Simulation summary

Within harmonic transition-state theory on optB88-vdW//rev-vdW-DF2, the reaction SiH3Cl* → SiH2Cl* + H* on Co/Si-terminated CoSi(100) precovered with 8.5 Cl per nm² (1.17 nm² cell) (remark: the same calculation in rev-vdW-DF2 missed its lab check on clean surfaces' barriers; the surface itself rearranges; an adsorbed state may be short-lived) is found to have a log10 of the rate constant of the forward reaction in s⁻¹ at 200 °C of -1.3, a log10 of the rate constant of the forward reaction in s⁻¹ at 300 °C of 0.8 and a log10 of the rate constant of the forward reaction in s⁻¹ at 400 °C of 2.3. the reaction Cu(acac)* → Cu(CH3C(O)CHC(CH2)O)* + H* on Al/Cu-terminated θ-CuAl2(101) (acac: acetylacetonate) was studied in harmonic transition-state theory on rev-vdW-DF2 (remark: this method missed its lab check on barriers), where its log10 of the rate constant of the forward reaction in s⁻¹ at 200 °C equals 1.6, its log10 of the rate constant of the forward reaction in s⁻¹ at 300 °C equals 3.3 and its log10 of the rate constant of the forward reaction in s⁻¹ at 400 °C equals 4.6. the reaction Ru(acac)3* → Ru(acac)2* + acac* on Al-terminated RuAl(100) precovered with 4.3 C2H5 per nm² (1.61 nm² cell, acac: acetylacetonate) was studied in harmonic transition-state theory on r2SCAN+rVV10//rev-vdW-DF2 (remark: the same calculation in rev-vdW-DF2 missed its lab check on clean surfaces' barriers; a lower path may have been missed; only an estimate, as no saddle converged; may be too fast, as any rise to the separated fragments isn't counted), where its log10 of the rate constant of the forward reaction in s⁻¹ at 200 °C equals -7.1, its log10 of the rate constant of the forward reaction in s⁻¹ at 300 °C equals -3.5, its log10 of the rate constant of the forward reaction in s⁻¹ at 400 °C equals -1.1 and its log10 of the reactive sticking probability at 300 °C, assuming no blocking by the layer equals -19.2. HCOOH* dissociation into HCO* and OH* on Rh(211) with 2.8 preadsorbed CH<sub>2</sub>CHCH<sub>2</sub> per nm² (in-plane cell area 1.07 nm²) was studied in harmonic transition-state theory on rev-vdW-DF2 (remark: this method missed its lab check on clean surfaces' barriers; the layer rearranges into a higher form than its reference, and a lower one may exist), where its log10 of the rate constant of the forward reaction in s⁻¹ at 200 °C equals 6.7, its log10 of the rate constant of the forward reaction in s⁻¹ at 300 °C equals 7.6 and its log10 of the rate constant of the forward reaction in s⁻¹ at 400 °C equals 8.3. Within harmonic transition-state theory on rev-vdW-DF2, Cp–SiI bond breaking, cyclo[CH(SiI)CHCHCHCH]* → (Cp)* + SiI*, on Si/Ti-terminated C54 TiSi<sub>2</sub> (131) (lattice parameters a < b < c) (remark: this method missed its lab check on barriers) is found to have a log10 of the rate constant of the forward reaction in s⁻¹ at 200 °C of 5.3, a log10 of the rate constant of the forward reaction in s⁻¹ at 300 °C of 6.8, a log10 of the rate constant of the forward reaction in s⁻¹ at 400 °C of 7.8 and a 300 °C reverse rate constant per site at unit coverages, log10(k/s⁻¹) of -5.3. Within harmonic transition-state theory on RPBE//rev-vdW-DF2, the reaction CHCCH* → CHC* + CH* on Ir(100) is found to have a log10 of the rate constant of the forward reaction in s⁻¹ at 200 °C of 2.7, a log10 of the rate constant of the forward reaction in s⁻¹ at 300 °C of 4.5, a log10 of the rate constant of the forward reaction in s⁻¹ at 400 °C of 5.8 and a 300 °C reverse rate constant per site at unit coverages, log10(k/s⁻¹) of -2.9. Within harmonic transition-state theory on r2SCAN+rVV10//rev-vdW-DF2, the reaction Si3H8* → SiH3SiHSiH3* + H* on Ni/Si-terminated NiSi(111) precovered with 2.6 PF3 per nm² (1.16 nm² cell) (remark: the same calculation in rev-vdW-DF2 missed its lab check on clean surfaces' barriers; an adsorbed state may be short-lived) is found to have a log10 of the rate constant of the forward reaction in s⁻¹ at 200 °C of 11.9, a log10 of the rate constant of the forward reaction in s⁻¹ at 300 °C of 12.0 and a log10 of the rate constant of the forward reaction in s⁻¹ at 400 °C of 12.1. the reaction Mo(CH2CHCHCH2)2* → Mo(CH2CHCHCH2)(CH2CHCHCH)* + H* on Mo(110) was studied in harmonic transition-state theory on rev-vdW-DF2 (remark: this method missed its lab check on barriers), where its log10 of the rate constant of the forward reaction in s⁻¹ at 200 °C equals 8.4, its log10 of the rate constant of the forward reaction in s⁻¹ at 300 °C equals 9.3, its log10 of the rate constant of the forward reaction in s⁻¹ at 400 °C equals 9.9 and its 300 °C reverse rate constant per site at unit coverages, log10(k/s⁻¹) equals 5.0. the reaction AlFI* → AlI* + F* on Al-terminated NiAl(100) was studied in harmonic transition-state theory on rev-vdW-DF2 (remark: this method missed its lab check on barriers), where its log10 of the rate constant of the forward reaction in s⁻¹ at 200 °C equals 9.4, its log10 of the rate constant of the forward reaction in s⁻¹ at 300 °C equals 10.0, its log10 of the rate constant of the forward reaction in s⁻¹ at 400 °C equals 10.3 and its 300 °C reverse rate constant per site at unit coverages, log10(k/s⁻¹) equals 6.5. the reaction HCl* → Cl* + H* on Si-terminated PtSi(011) (axes b < a < c) precovered with 10.1 Si per nm² (1.58 nm² cell) was studied in harmonic transition-state theory on r2SCAN+rVV10//rev-vdW-DF2 (remark: the same calculation in rev-vdW-DF2 missed its lab check on clean surfaces' barriers), where its log10 of the rate constant of the forward reaction in s⁻¹ at 200 °C equals 11.9, its log10 of the rate constant of the forward reaction in s⁻¹ at 300 °C equals 12.0, its log10 of the rate constant of the forward reaction in s⁻¹ at 400 °C equals 12.0, its 300 °C reverse rate constant per site at unit coverages, log10(k/s⁻¹) equals -1.6 and its log10 γ at 300 °C, γ = reaction probability per gas-surface collision equals -0.1. the elementary step CH<sub>2</sub>CHCH* + * → CHCHCH* + H* on Ni<sub>2</sub>Al<sub>3</sub>(10-11) with Al termination was studied in harmonic transition-state theory on optB88-vdW//rev-vdW-DF2 (remark: the same calculation in rev-vdW-DF2 missed its lab check on barriers), where its log10 of the rate constant of the forward reaction in s⁻¹ at 200 °C equals 3.4, its log10 of the rate constant of the forward reaction in s⁻¹ at 300 °C equals 5.1, its log10 of the rate constant of the forward reaction in s⁻¹ at 400 °C equals 6.3 and its 300 °C reverse rate constant per site at unit coverages, log10(k/s⁻¹) equals 1.2. Within harmonic transition-state theory on rev-vdW-DF2, the reaction CoCp(CO)2* → Co(cyclo[CCHCHCHCH])(CO)2* + H* on Si-terminated CoSi2(111) precovered with 8.1 Cl per nm² (in-plane cell area 1.49 nm²) (remark: this method missed its lab check on clean surfaces' barriers; the surface itself rearranges; the layer rearranges into a higher form than its reference, and a lower one may exist; may be too fast, as any rise to the separated fragments isn't counted) is found to have a log10 of the rate constant of the forward reaction in s⁻¹ at 200 °C of -12.8, a log10 of the rate constant of the forward reaction in s⁻¹ at 300 °C of -8.6, a log10 of the rate constant of the forward reaction in s⁻¹ at 400 °C of -5.6 and a log10 of the reactive sticking probability at 300 °C, assuming no blocking by the layer of -21.6.